Calculated properties

[PBEsol] amorphous SiO2 with 4.1 OH/nm², band of the symmetric C-H stretch of CH3 bonded to O (the higher in wavenumber of 2 such; one mode per cell) at the reacting site after the step O-H* + O-Hf(OMe)3* → (O)2Hf(OMe)2* + MeOH (earlier: Hf(OMe)4 monomer binds at O-H and loses OMe as MeOH), lateral cell size 1.5 nm² (remark: one small patch, and a learned potential made the glass; the product may have lower forms): mean length of the stretching bonds = 1.105 Å
[r2SCAN+rVV10] bare ruthenium (0001) substrate, band of the symmetric Ru-Si stretch of SiH bonded to three Ru (one mode per cell) at the reacting site before the step SiH3* → SiH2* + H* (earlier: SiH4 dissociates at its bond to H), lateral cell size 1.0 nm² (remark: other bonds also changed, which the equation doesn't show): mean length of the stretching bonds = 2.354 Å, Cartesian force constant between the bond's two atoms (along the bond) = 7.4 eV/Å²
[PBEsol] hydroxyl-terminated monoclinic HfO2(-111) with 2.3 terminal and 2.3 bridged OH per nm², band of the Si-O stretch of O bonded to three Hf and Si (one mode per cell) at the reacting site after the step O-H* + SiCl4 → O-SiCl3* + HCl, lateral cell size 1.3 nm² (remark: the product may have lower forms): mean length of the stretching bonds = 1.815 Å